V3Mn2Fe [P4/mmm], (110) surface, 8.0 Å film
functional: GGA-PBEsol
density of states within about 0.2 eV of the Fermi energy: 0.998 states/eV per atom
largest local magnetic moment (spin contribution): 0.000 Bohr magnetons

Cs$_2$BrClF$_2$ [I4mm, #107]
functional: HSE
calculated widest gap in the density of states around E$_F$: 4.290 eV
calculated energy gap between occupied and unoccupied states: 4.290 eV

ordered In$_{0.25}$Ga$_{0.75}$As [Pm-3m, #221]
functional: r²SCAN
density ρ: 6.452 g/cm3
average nearest-neighbour interatomic distance: 2.717 angstrom
cell parameter a: 5.435 angstrom
mean In–neighbor distance (6 nearest neighbors): 2.717 angstrom
mean Ga–neighbor distance (6 nearest neighbors): 2.717 angstrom

Sn$_5$Ge$_6$C [Cm, #8], point defect C$_{\mathrm{i}}^{×}$, supercell of 36 atoms
functional: optB88-vdW
density of states within about 0.4 eV of the Fermi energy: 0.122 states/eV per atom

IrAlF$_6$(10-10) [R-3, #148], 4.3-Å-thick slab
functional: HISS
calculated energy band gap: 4.11 eV

BaRhBiO$_6$ [P312, #149], point defect Bi$_{\mathrm{i}}^{×}$, supercell of 27 atoms
functional: HSE
calculated widest gap in the density of states around E$_F$: 0.749 eV
calculated energy gap between occupied and unoccupied states: 0.674 eV
net magnetic moment of the simulation cell (spin only): 1 Bohr magnetons
largest local magnetic moment (spin contribution): 0.650 Bohr magnetons

ZrPt$_2$S$_2$Te$_4$ [P3m1, #156], point defect Zr$_{\mathrm{Pt}}^{×}$ (next to 6 Te), supercell of 36 atoms
functional: r2SCAN+rVV10
density of states within about 0.4 eV of the Fermi energy: 0.321 states/eV per atom

Ta$_2$O$_5$ (ditantalum pentoxide) [Pmmn, #59], point defect Zr$_{\mathrm{Ta}}$, 25% Zr doping
functional: TASK
remark: doubtful
net magnetic moment of the simulation cell (spin only): 0.240 Bohr magnetons
largest local magnetic moment (spin contribution): 0.247 Bohr magnetons